compound, symmetry, case, functional, remark, result
BiGe2HfO8, I-4m2, "(100) slab, 3.4 Å thick film", r2SCAN+D3(BJ), -, density of states within about 0.2 eV of the Fermi level 0.138 states/eV per atom
CuInSTe, Cc, -, r2SCAN, -, theoretical band gap 0.45 eV
Al4Co2Ni3Ti, P4mm, -, r2SCAN+rVV10+SOC, -, density of states within about 0.4 eV of the Fermi level 0.634 states/eV per atom
Zr3Ti3GaSb2, P-62m, -, WC, doubtful: it includes the strain energy of another functional's geometry, formation energy -0.67 eV/atom
CaCs2Se2, C2/c, "phosphorus at the selenium position (P(Se)), 1/12 substitution", PBEsol, doubtful: two programs disagree under PBEsol, largest spin moment on one atom 0.558 μB
Ge4Ir, P3121, "lutetium at the iridium position (Lu(Ir)), 1/6 substitution", r2SCAN, -, substitution energy 2.05 eV
Mn4RhTa5, P4/mmm, -, r2SCAN, -, density of states within about 0.2 eV of the Fermi level 0.584 states/eV per atom
Pt5NiAs, Pmmm, "P substituting for As, 1 in 4", PBEsol+DMFT, -, largest lasting moment of a d shell in the paramagnet 0.585 μB; largest instantaneous moment of a d shell 1.064 μB